We ran HSE06 on the Ge2Si5C(010) surface [Cm] (t_film = 7.3 Å) and found that its CBM depth below vacuum is 4.20 eV.
When a (010) surface slab of Fe2Ti4As3 (approximately 11 Å in thickness, {10-10}-oriented in the parent hexagonal frame, hafnium in place of the outermost titanium) is calculated with PBEsol, the magnetic moment per atom is 0.36 μ_B/atom.
We ran PBEsol on SrAs2S4 [P1] and found that its bulk modulus B0 is 22 GPa.
When the (010) surface of ZrTi2WN2 [Amm2] (6.9 Å film) is calculated with r2SCAN, the electron work function is 3.69 eV.
When CuPdRhTi [Pmmm] is calculated with HISS, the DOS within ~0.4 eV of EF is 0.247 states/eV per atom.
We ran r2SCAN on the RhMnHf2(110) surface [Fm-3m] (t_film = 9.0 Å) and found that its DOS within ~0.2 eV of EF is 0.616 states/eV per atom, its electron spin polarization in an energy window around EF is -45.48 % and its maximum spin magnetic moment on a single atom is 3.337 μB.
We ran r2SCAN on Mg substituting for Mn in BiMnO4 [Cmmm] (1 in every 4 substituted) and found that its ΔE_sub is -0.96 eV.
When Ni6CoFe [Cmcm] is calculated with r2SCAN, the volume per atom is 10.7 Å3/atom.